{"compound": "P42/nmc-phase HfO2 whose cation sites are 3.12% Mg and whose O sites are 1.56% vacant, the vacancies compensating the dopant", "system": "-3% biaxial strain relative to the polar phase's (111) plane, lowest-energy orientation for this phase, one Hf31MgO63 SQS cell", "method": "PBEsol", "remark": "not checked against measurements; the tetragonal cell is distorted, and is tetragonal only on average", "⟨ε∞⟩": 4.90}
{"compound": "low-density amorphous InGaZnO4 (5.53 g/cm³)", "system": "O atom (bonded to 3 In and 1 Ga at 2.05 to 2.21 Å), pristine, quenched model 2", "method": "r2SCAN", "remark": "such values missed their lab check; a learned potential made the glass", "¹⁷O NMR quadrupolar coupling parameter C_Q [MHz]": -2.00, "EFG tensor asymmetry": 0.38}
{"compound": "cubic In2O3", "system": "Br_O, minimum-energy configuration at every charge state", "method": "HSE06", "remark": "the supercell may bias an open shell's anisotropy; not checked against measurements", "lowest eigenvalue of the elastic dipole tensor in charge state +2, with the Fermi level at the VBM (positive for lattice expansion) [eV]": 14.4, "middle eigenvalue of the elastic dipole tensor, charge state +2, EF at the valence band maximum (positive for lattice expansion) [eV]": 17.2, "maximum principal elastic dipole, charge +2, EF − E_VBM = 0 (positive for expansion) [eV]": 25.3}
{"compound": "gaseous MnF2⁺", "system": "cation of: manganese difluoride", "method": "ωB97M-V//ωB97X-D3(BJ)", "ground-state multiplicity": 5}
{"compound": "oxidative-addition intermediate for Ru(CH2CHCHCH2)(CO)2(g) + H2(g) → RuH2(CH2CHCHCH2)(CO)2(g)", "system": "total spin 0, having both the existing and the new bonds", "method": "r²SCAN-D4//ωB97X-D3(BJ)", "remark": "not checked against measurements", "enthalpy relative to the separated reactants at 298 K [kJ/mol]": -69.2}
{"compound": "a-InGaZnO (In:Ga:Zn = 4:1:1) with one O atom replaced by N", "system": "O position, pre-defect bond distances (Å): 1.98 (Ga), 2.05 (Zn), 2.11 (In), 2.21 (In), EC − EF = 0, ref. ½N2 and ½O2", "method": "r2SCAN", "remark": "a learned potential made the glass; not checked against measurements, and a related check on crystals missed; a single hole may be bound too weakly; one site in one model; may include the glass's own relaxation", "formation energy in charge state 0 [eV]": 4.84}
{"compound": "gas-phase oxidative addition CoCp(CO) + N2H4 → Co(NH2)2Cp(CO)", "method": "ωB97M-V on a saddle from the learned potential OrbMol-v2", "remark": "not checked against measurements; DFT didn't confirm this saddle", "saddle-point electronic energy on the singlet PES relative to the reactant asymptote [kJ/mol]": 137.2}
{"compound": "nickel phosphide Ni2P", "space_group": "P-62m, No. 189", "method": "r²SCAN+rVV10//rev-vdW-DF2", "remark": "not checked against measurements", "ΔfH at T = 298 K, harmonic, referenced to Ni(s) + black P [eV atom⁻¹]": -0.503}
{"compound": "diamond cubic Si", "space_group": "Fd-3m, No. 227", "system": "(F_i–Au_Si) defect complex, charge 0, spin 1, about Cs symmetry, nucleus: Si with 4 Si at 2.36 Å, 3.71 Å from the atom with the most spin, mean of 4 alike", "method": "PBEsol on HSE06 geometries", "remark": "the ground state is unsure", "atomic spin population (Voronoi partitioning) [electrons]": 0.022}
{"compound": "(11-23) twin boundary in WC-type WC", "method": "r2SCAN", "minimum C-C distance [angstrom]": 1.57, "shortest C–W interatomic distance [angstrom]": 1.99, "minimum W-W distance [angstrom]": 2.65}
{"compound": "Ge (Fd-3m) with P on 3.12% of the Ge sites (1.4×10²¹ cm⁻³)", "system": "periodic array of neutral dopants, at the undoped r2SCAN lattice, no spin-orbit coupling, conduction band edge taken at L", "method": "LAK on r²SCAN geometries", "remark": "not checked against measurements", "rigid-band Fermi level above the CBM of the pristine host at the same electron density [eV]": 0.487, "g(EF) of the undoped host in the rigid-band model at equal electron concentration [per eV per cm³]": 7.5e+21}
{"compound": "hydroxylated wurtzite ZnO(10-10) surface with 3.0 terminal OH, 3.0 bridging OH and 3.0 adsorbed H2O per nm²", "system": "band of the bend of OH bonded to three Zn (mixed with the wag of OH2 bonded to Zn; the lower in wavenumber of 2 such; 4 modes per cell), lateral cell size 1.3 nm²", "method": "r²SCAN+rVV10", "remark": "such values missed their lab check in r2SCAN+rVV10", "harmonic wavenumber of the lowest mode in the band [cm^-1]": 1012, "harmonic vibrational frequency of the band's highest mode [cm^-1]": 1028}
{"compound": "scission of the Si-N bond of Si(NHSiH3)2F-NHSiH3 (a Si3N4 model cluster) by NH2O⁻ in aqueous solution", "system": "1 M etchant, 3 more waters treated explicitly, associative channel", "method": "r²SCAN-D4/SMD//B3LYP-D4", "remark": "this method missed its lab check", "ΔG of the reactant complex vs. separated reactants (25 °C) [kJ/mol]": 10.6, "ΔG of the first intermediate (adduct) vs. separated reactants at 25 °C [kJ/mol]": -23.2, "free energy of intermediate 2 (an adduct) with respect to the isolated reactants at 25 °C [kJ/mol]": 18.6, "free energy of the third transition state (Si-N bond breaking) with respect to the isolated reactants at 25 °C [kJ/mol]": 33.4, "free energy of the product complex with respect to the isolated reactants at 25 °C [kJ/mol]": -52.7}
{"compound": "unsupported (101) thin film of I41/amd anatase TiO2 with a thickness of 4 metal-atom layers", "system": "2 × (NH in place of O) per 39 Å² on each face, 2×1 supercell", "method": "r²SCAN on r²SCAN+rVV10 geometries", "remark": "not checked against measurements; sensitive to the arrangement of H", "size of the vacuum-level shift from one face to the other [eV]": 0.01}
{"compound": "3C-GaP", "system": "(Zn_Ga–O_P) defect complex, charge 0, C3v symmetry, local vibrational mode: the highest of 2, 2-fold degenerate", "method": "r2SCAN", "remark": "may lie within the host's longitudinal optical band", "isotopic shift in harmonic frequency when the defect's ¹⁶O is replaced by ¹⁸O [cm^-1]": -15.9}
{"compound": "gas-phase reaction Zr(MeCp)2Me(OMe) + NH3 → Zr(MeCp)2(NH2)(OMe) + CH4", "method": "r²SCAN-D4//PBE0-D3(BJ)", "remark": "not checked against measurements", "enthalpy of reaction at 298 K [kJ/mol]": -93.6}
{"compound": "α-cristobalite SiO2(101) surface with a single-silanol density of 4.9 nm⁻²", "system": "reaction O-InMe2* + O3 → O-InMe(CH2-OOOH)* (oxidant's insertion; following O-H* + InMe3 → O-InMe2* + CH4; the grafted In is bonded to one O and one OH of the surface), 1.63 nm² slab cell", "method": "HSE06-D3(BJ)//r²SCAN+rVV10", "remark": "not checked against measurements; an electron probably moves on adsorption; one determinant describes ozone poorly; the surface has already gained unpaired spins", "activation energy with respect to the adsorbed reactant [eV]": 1.01, "overall reaction barrier, maximum energy rise from any state to a subsequent state [eV]": 1.01}
{"compound": "Nb", "space_group": "Im-3m, No. 229", "system": "shear plane (110), shear direction [1-11], remaining stresses zero", "method": "PBEsol", "true (Cauchy) shear stress when sheared by 10.5% [GPa]": 4.00, "true (Cauchy) shear stress when sheared by 14% [GPa]": 5.69, "true (Cauchy) shear stress when sheared by 17.5% [GPa]": 7.06, "true (Cauchy) shear stress when sheared by 21% [GPa]": 7.72, "true (Cauchy) shear stress when sheared by 22.8% [GPa]": 7.69, "true (Cauchy) shear stress when sheared by 24.5% [GPa]": 7.28}
{"compound": "LiPd intermetallic", "space_group": "P-6m2, No. 187", "system": "(10-10)-oriented single crystal, current direction [-12-10], completely diffuse boundary scattering at the surfaces", "method": "r²SCAN + a Boltzmann size-effect model", "remark": "not checked against measurements; its bulk resistivity comes from a calculation that missed its lab check", "resistivity of a 5 nm wide square wire at 295 K [micro-ohm cm]": 10.2, "resistivity of a 10 nm wide square wire at 295 K [micro-ohm cm]": 6.52, "resistivity of a 20 nm wide square wire at 295 K [micro-ohm cm]": 4.56}
{"compound": "hydroxylated monoclinic ZrO2(-111), with 4.5 bridging OH per nm²", "system": "reaction O-Zr(NMe2)3* + O3 → O-Zr(NMe2)2(NMeCH2-OOOH)* (oxidant's insertion; following O-H* + Zr(NMe2)4 → O-Zr(NMe2)3* + HNMe2; the grafted Zr is bonded to two O of the surface), 1.33 nm² cell", "method": "r²SCAN+rVV10", "Bader charge on the reacting C atom in the transition state [e]": 0.37, "Bader charge on the reacting H atom in the transition state [e]": 0.33}
{"compound": "P21/c Hf0.5Zr0.5O2 with 18.8% of the cations replaced by Dy, charge-balanced by O vacancies at 4.69% site concentration", "system": "relaxed lattice parameters and positions (zero stress), one Hf13Zr13Dy6O61 SQS, no configurational averaging", "method": "r²SCAN+rVV10", "mean strain-clamped static permittivity, electronic plus ionic": 17.7, "lowest principal static dielectric constant at constant strain": 15.7, "second-largest principal static permittivity at constant strain": 18.3, "largest principal static relative permittivity ε^S": 19.2}
{"compound": "amorphous SiC:H dielectric whose H atomic fraction is 42% (represented by Si40C44H60)", "system": "one He atom, most favorable site in one cell, center to nearest glass atom 2.12 Å before insertion, shortest contact after insertion 2.13 Å for He–H", "method": "r²SCAN on r²SCAN+rVV10 geometries", "remark": "not checked against measurements; the glass is a bond-switching model", "incorporation energy E_inc (free-gas reference, negative means bound) [eV]": 0.08}
{"compound": "Al(CH3CH(CH2)CH3)3 adsorbed on Al/Ni-terminated NiAl(110) precovered with 7.3 CO per nm²", "system": "1.64 nm² cell", "method": "r²SCAN+rVV10//rev-vdW-DF2", "remark": "the same calculation in rev-vdW-DF2 missed its lab check on clean surfaces; it may split as it lands; an adsorbed state may be short-lived; it binds differently on the clean surface", "E_ads − E_ads(clean surface), positive if weaker [eV]": 0.58}
{"compound": "zircon (O4SiZr)", "system": "(V_Zr–V_O) defect complex, minimum-energy configuration at every charge state", "method": "r2SCAN", "remark": "not checked against measurements", "trace of the relaxation volume tensor for q = -2, EF at the VBM [Å3]": 8.9, "defect relaxation volume in charge state -2 at EF = E_CBM [Å3]": 0.1, "biaxial strain coefficient of the formation energy ((001) plane, tensile strain positive) in charge state -2, Fermi energy at the valence-band maximum [meV/%]": -74, "lowest slope of formation energy vs. tensile strain among defect orientations, uniaxial stress along [100], charge -2, Fermi level at the valence band maximum [meV/%]": -68, "strain coefficient of the formation energy (tension positive) for uniaxial loading along [100] with free lateral relaxation, most positive over orientations, charge -2, Fermi level at EV [meV/%]": -2}
{"compound": "SiH2I2* on Si-terminated HfSi(210) (cell axes b < c < a)", "method": "rev-vdW-DF2", "remark": "some starts fell apart, so it may be short-lived", "vibrational zero-point energy change accompanying adsorption [eV]": -0.03, "net adsorbate charge (Bader partitioning of the electron density) [e]": -0.82, "ΔWF on adsorption, 1.07 nm² per adsorbate [eV]": 0.37, "top harmonic vibrational frequency of the adsorbed species [cm^-1]": 1395}
{"compound": "gaseous ZnH(OtBu)", "system": "name: (tert-butoxo)hydridozinc", "method": "ωB97M-V without VV10//ωB97X-D3(BJ)", "remark": "not checked against measurements", "isotropic static electronic polarizability [Å3]": 11.9}
{"compound": "corundum (Al2O3)", "system": "Mn_Al, q = +1, S = 3/2, n_def = 1×10²⁰ cm⁻³, without phonon–carrier scattering, orientational average", "method": "HSE06 (partly with r²SCAN force constants) + T-matrix and Boltzmann transport", "remark": "the same calculation in r2SCAN missed its lab check on dopants that give free carriers; the defect's scattering is probably a little low; leaves out scattering by the defect's spin or reorientation", "loss of lattice thermal conductivity (LTC) at room temperature [%]": 7.7, "additional thermal resistivity at room temperature [m K/kW]": 2.2}
{"compound": "amorphous Si3N4 with 4.3 NH2 and 4.3 NH per nm²", "system": "reaction [C5H7O2]* + HfCp(NMe2)3 → NMe2* + [C5H7O2]Hf(C5H5)(NMe2)2 (HfCp(NMe2)3 = (cyclopentadienyl)tris(dimethylamido)hafnium) at a full inhibitor layer of acetylacetone (enol) (bound by Hacac + NH2* → C5H7O2* + NH3; 3.4 per nm²), less one molecule per cell,, 1.16 nm² cell, gas at 10 Pa", "method": "transition-state theory on ωB97M-V//r²SCAN+rVV10", "remark": "not checked against measurements; from a constrained structure, not a true saddle; its edge-sharing tetrahedra may be unusually reactive; one patch of a glass that a learned potential made; the slab has a lower form; with estimated vibrations", "common logarithm of the forward reaction rate coefficient (per second, from the adsorbed state) at 250 °C": -30.8}
{"compound": "bare Cu(111)", "system": "dicarbonyl(cyclopentadienyl)(ethyl)ruthenium adsorbed, 0.88 nm² cell", "method": "r²SCAN+rVV10", "adsorption energy for molecular (undissociated) adsorption, negative if favourable [eV]": -0.85}
{"compound": "Mo (110), bare", "system": "Mo(CO)6 adsorbed on a full inhibitor layer of pivalic acid (bound by tBuCOOH → C5H9O* + O* + ½ H2; 2.6 per nm²), less one molecule per cell,, 1.54 nm² slab cell, gas phase at 10 Pa", "method": "transition-state theory on optB88-vdW//r²SCAN+rVV10", "remark": "not checked against measurements; with estimated vibrations", "log10 of the equilibrium fractional coverage of the molecular (non-dissociated) precursor state at 250 °C, ignoring its reactions": -6.3}
{"compound": "W (110), bare", "system": "reaction AlMe3 → AlMe2* + Me* (AlMe3 = trimethylaluminium) at a full inhibitor layer of aniline (bound by aniline → C6H6N* + ½ H2; 2.0 per nm²), less one molecule per cell,, 1.48 nm² slab cell, gas phase at 10 Pa", "method": "transition-state theory on rev-vdW-DF2//r²SCAN+rVV10", "remark": "not checked against measurements; with estimated vibrations", "log10 of net reaction events per site per second at 150 °C, disregarding competing reactions": 4.5, "log10 of net reaction events per site per second at 250 °C, disregarding competing reactions": 4.3, "log10 of net reaction events per site per second at 350 °C, disregarding competing reactions": 3.8}
{"compound": "gas-phase reaction Si3H8 → Si2H6 + SiH2", "method": "PBE0-D3(BJ)", "remark": "not checked against measurements", "enthalpy of reaction at 298 K [kJ/mol]": 252.2, "entropy change on reaction at a temperature of 298 K and a pressure of 1 bar [J/(mol K)]": 139}